{"formula": "an O vacancy with added 2 H near the interface of HfO2 on Ge(001)", "case": "0.4 Å into the amorphous HfO2 from interface 1, the upper (001) face of Ge against HfO2", "xc": "r²SCAN", "remark": "one site in one model; includes a wider rearrangement of the stack; not checked against measurements", "binding energy (positive if bound) relative to 2 separate atoms of interstitial H 1.4 Å into the amorphous HfO2 (Fermi level at the CBM of Ge) [eV]": -0.22}